Compound, Symmetry, System, Method, Remark, Substitution energy [eV]
delafossite AgInO₂, R3̄m, "Hf_In center, 1 out of 7", r2SCAN, doubtful, -4.58
Ge1 Si2, Fmmm, "In_Ge center (next to 2 Ge and 2 Si), 1 out of 12", PET-MAD-S 1.6 (machine-learned potential), -, 0.77
Au1 Bi1 Ca1, Cmc2₁, "Pb_Au center, 1 out of 8", optPBE-vdW, doubtful: it includes the strain energy of another functional's geometry, 1.82
Al9 Mo1 Nb1 Ta1, Fmm2, "Ge_Al center (next to 8 Al, 2 Nb and 2 Ta), 1 out of 27", SevenNet-0 (machine-learned potential), -, 0.13
Ag1 Mg4 Sr1 Zn2, R3̄m, "Au_Ag center, 1 out of 4", HSE06, -, -0.95
Pt1 Zn7, Fm3̄m, "Ni_Pt center, 1 out of 4", HSE06, -, 1.07
Ag1 Cu8 Pt3, Pmmm, "Pd_Pt center (next to 12 Cu), 1 out of 12", r2SCAN, -, 0.21
N2 Sc1 Y1, R3m, "O_N center (site 8 of 8), 1 out of 24", r2SCAN, -, -3.28